Compound; Symmetry; Case; Method; Remark; Result
Ni(111) surface carrying 6.4 adsorbed sulfur atoms per nm², with no termination before adsorption; -; periodic surface cell, 0.62 nm² in area; rev-vdW-DF2//r2SCAN+rVV10; "its electronic state is in doubt; r2SCAN+rVV10 missed its lab check on level shifts"; "surface work function 5.47 eV; work-function difference, modified minus unmodified surface 0.13 eV"
surface-bound CHC on the (110) facet of molybdenum; -; slab area 1.12 × 10⁻¹⁴ cm² per cell; rev-vdW-DF2; a forced packing, past saturation; "work function at a coverage of 8.0 per nm² 4.01 eV; average QTAIM (Bader) charge per adsorbate at 8.0 nm⁻² -1.07 e"
Ir; No. 225; self-supporting film (orientation (111), thickness 2.22 nm), thickness of 10 atomic planes; DFT-r2SCAN; this method missed its lab check on elements' work functions; WF 5.54 eV
pseudomorphic Ni on Pt(111); -; 2 monolayers; r2SCAN+rVV10; the slab's magnetism may be an artefact; "workfunction 4.20 eV; shortest interfacial bond length to substrate Pt 2.58 Å; q_Bader per atom (first layer) 0.31 e; absolute Hirshfeld spin moment per atom of the top layer 0.86 Bohr magnetons; E_d − E_F of the surface layer -1.52 eV"
NH3 adlayer on the Al/Ir-terminated IrAl(110) surface; -; slab area 1.02 × 10⁻¹⁴ cm² per cell; rev-vdW-DF2; -; "work function at a coverage of 3.9 per nm² 2.68 eV; average QTAIM (Bader) charge per adsorbate at 3.9 nm⁻² -0.02 e; work function at a coverage of 4.9 per nm² 2.51 eV; average QTAIM (Bader) charge per adsorbate at 4.9 nm⁻² -0.03 e; work function at a coverage of 5.9 per nm² 2.47 eV; average QTAIM (Bader) charge per adsorbate at 5.9 nm⁻² -0.07 e"
pseudomorphic Cu on Pd(100); -; 1 monolayer; r2SCAN+rVV10; the slab's magnetism may be an artefact; "workfunction 4.57 eV; shortest interfacial bond length to substrate Pd 2.56 Å; q_Bader per atom (first layer) 0.15 e; absolute Hirshfeld spin moment per atom of the top layer 0.01 Bohr magnetons; E_d − E_F of the surface layer -1.74 eV"
tetragonal MoSi2(112) slab with Si termination and a N(CH3)2 adsorbate layer; -; slab area 1.24 × 10⁻¹⁴ cm² per cell; rev-vdW-DF2; the surface itself rearranges; "work function at a coverage of 5.6 per nm² 3.39 eV; average QTAIM (Bader) charge per adsorbate at 5.6 nm⁻² -0.75 e; work function at a coverage of 6.5 per nm² 3.35 eV; average QTAIM (Bader) charge per adsorbate at 6.5 nm⁻² -0.75 e"
pseudomorphic palladium on iridium (111); -; 3-layer film; r2SCAN+rVV10; -; "workfunction 5.35 eV; shortest interfacial bond length to substrate Ir 2.74 Å; q_Bader per atom (first layer) 0.01 e; absolute Hirshfeld spin moment per atom of the top layer 0.17 Bohr magnetons; E_d − E_F of the surface layer -1.88 eV"
pseudomorphic Mo on bare TiN(100); -; 1 monolayer; r2SCAN+rVV10; -; "workfunction 4.35 eV; shortest interfacial bond length to substrate N 2.01 Å; q_Bader per atom (first layer) 0.06 e; absolute Hirshfeld spin moment per atom of the top layer 0.30 Bohr magnetons; E_d − E_F of the surface layer -0.11 eV"
H adlayer on the Al-terminated RuAl(100) surface; -; slab area 1.07 × 10⁻¹⁴ cm² per cell; rev-vdW-DF2; -; "work function at a coverage of 0.9 per nm² 3.79 eV; average QTAIM (Bader) charge per adsorbate at 0.9 nm⁻² -0.77 e; work function at a coverage of 13.0 per nm² 5.17 eV; average QTAIM (Bader) charge per adsorbate at 13.0 nm⁻² -0.55 e; work function at a coverage of 16.7 per nm² 5.74 eV; average QTAIM (Bader) charge per adsorbate at 16.7 nm⁻² -0.54 e"
Ta adlayer on the Al-terminated Al3Ta(110) surface; -; slab area 1.4 × 10⁻¹⁴ cm² per cell; rev-vdW-DF2; lies above a mixture of thinner and denser layers in rev-vdW-DF2; "work function at a coverage of 2.9 per nm² 4.22 eV; average QTAIM (Bader) charge per adsorbate at 2.9 nm⁻² -0.54 e; work function at a coverage of 4.3 per nm² 4.15 eV; average QTAIM (Bader) charge per adsorbate at 4.3 nm⁻² -0.52 e; work function at a coverage of 7.2 per nm² 4.20 eV; average QTAIM (Bader) charge per adsorbate at 7.2 nm⁻² -0.34 e"
Br/NiAl(110) with 1.1 Br atoms nm⁻² adsorbed on the originally clean surface; -; periodic surface cell, 0.92 nm² in area; RPBE//r2SCAN+rVV10; r2SCAN+rVV10 missed its lab check on level shifts; "surface work function 4.51 eV; work-function difference, modified minus unmodified surface -0.11 eV"
TaAs; I41md; free-standing 1.76 nm thick (001) film, 12 atomic layers, unlike faces with the top one Ta-terminated; PBEsol on rescaled r2SCAN geometries; this method missed its lab check on elements' work functions; average work function of the top and bottom surfaces 4.64 eV
Al(111) surface carrying 21.8 adsorbed fluorine atoms per nm², with no termination before adsorption; -; periodic surface cell, 0.83 nm² in area; RPBE//r2SCAN+rVV10; "a rebuilt layer, which a real surface needn't reach; r2SCAN+rVV10 missed its lab check on level shifts"; "surface work function 4.21 eV; work-function difference, modified minus unmodified surface 0.19 eV"
surface-bound CN on the (0001) facet of cobalt; -; slab area 0.85 × 10⁻¹⁴ cm² per cell; rev-vdW-DF2; -; "work function at a coverage of 4.7 per nm² 5.75 eV; average QTAIM (Bader) charge per adsorbate at 4.7 nm⁻² -0.90 e; work function at a coverage of 8.2 per nm² 6.95 eV; average QTAIM (Bader) charge per adsorbate at 8.2 nm⁻² -0.64 e; work function at a coverage of 9.4 per nm² 7.48 eV; average QTAIM (Bader) charge per adsorbate at 9.4 nm⁻² -0.58 e"
pseudomorphic rhodium on vanadium (110); -; 3-layer film; r2SCAN+rVV10; the slab's magnetism may be an artefact; "workfunction 5.25 eV; shortest interfacial bond length to substrate V 2.52 Å; q_Bader per atom (first layer) -0.43 e; absolute Hirshfeld spin moment per atom of the top layer 0.79 Bohr magnetons; E_d − E_F of the surface layer -1.96 eV"
surface-bound CH3O on the (111) facet of platinum; -; slab area 1.29 × 10⁻¹⁴ cm² per cell; rev-vdW-DF2; -; "work function at a coverage of 9.3 per nm² 4.49 eV; average QTAIM (Bader) charge per adsorbate at 9.3 nm⁻² -0.35 e; work function at a coverage of 10.1 per nm² 4.49 eV; average QTAIM (Bader) charge per adsorbate at 10.1 nm⁻² -0.34 e; work function at a coverage of 10.9 per nm² 4.46 eV; average QTAIM (Bader) charge per adsorbate at 10.9 nm⁻² -0.35 e"
Nb; Im-3m; free-standing 0.57 nm diameter [111] nanowire, 4 atoms per repeat; RPBE on rescaled r2SCAN geometries; this method missed its lab check on elements' work functions; WF 3.62 eV
CHC adlayer on the Co/Si-terminated CoSi2(110) surface; -; slab area 1.21 × 10⁻¹⁴ cm² per cell; rev-vdW-DF2; -; "work function at a coverage of 6.6 per nm² 3.99 eV; average QTAIM (Bader) charge per adsorbate at 6.6 nm⁻² -1.23 e"
isolated In atom on substrate-free 1H-TaS2 single layer with a through-thickness S divacancy, one S atom missing from each face at the same lateral site; -; adsorption geometry, 46-atom sheet under periodic boundary conditions; rev-vdW-DF2; -; work function of the face carrying the atom 5.59 eV
pseudomorphic Rh on Au(110); -; 2 monolayers; r2SCAN+rVV10; -; "workfunction 4.70 eV; shortest interfacial bond length to substrate Au 2.93 Å; q_Bader per atom (first layer) 0.07 e; absolute Hirshfeld spin moment per atom of the top layer 1.38 Bohr magnetons; E_d − E_F of the surface layer -1.53 eV"
pseudomorphic iron on molybdenum (100); -; 2-layer film; r2SCAN+rVV10; the slab's magnetism may be an artefact; "workfunction 3.54 eV; shortest interfacial bond length to substrate Mo 2.68 Å; q_Bader per atom (first layer) -0.13 e; absolute Hirshfeld spin moment per atom of the top layer 3.19 Bohr magnetons; E_d − E_F of the surface layer -1.45 eV"
pseudomorphic Ir on Nb(110); -; 2 monolayers; r2SCAN+rVV10; -; "workfunction 5.49 eV; shortest interfacial bond length to substrate Nb 2.65 Å; q_Bader per atom (first layer) -0.46 e; absolute Hirshfeld spin moment per atom of the top layer 0.65 Bohr magnetons; E_d − E_F of the surface layer -1.91 eV"
an adlayer of atomic Cl on Ru(0001); -; 1.02 nm² cell; rev-vdW-DF2; -; "work function at a coverage of 8.8 per nm² 5.84 eV; average QTAIM (Bader) charge per adsorbate at 8.8 nm⁻² -0.40 e; work function at a coverage of 10.8 per nm² 5.90 eV; average QTAIM (Bader) charge per adsorbate at 10.8 nm⁻² -0.36 e; work function at a coverage of 11.8 per nm² 5.87 eV; average QTAIM (Bader) charge per adsorbate at 11.8 nm⁻² -0.36 e"